Calculated properties

wurtzite GaN [P63mc], Ge on Ga's site next to a vacancy of Ga, charge -1, spin 1/2, about Cs symmetry, nucleus: Ga with 4 N at 1.95 to 1.96 Å, 2.94 Å from the atom with the most spin by DD-PBE0 on HSE06 geometries => quadrupole coupling eQVzz/h of ⁶⁹Ga 4.20 MHz, net spin on the atom (in its Voronoi cell) -0.002 electrons
beta-Ga2O3, oxygen–gallium divacancy (V_O–V_Ga), charge 0, spin 1/2, on the Ga site with 4 O at a mean 1.84 Å and the O site with 3 Ga at a mean 1.91 Å, about Cs symmetry, nucleus: Ga with 6 O at 1.91 to 2.14 Å, 1.98 Å from the atom with the most spin, mean of 2 alike by r2SCAN on HSE06 geometries => quadrupole coupling eQVzz/h of ⁶⁹Ga 13.5 MHz, net spin on the atom (in its Voronoi cell) -0.007 electrons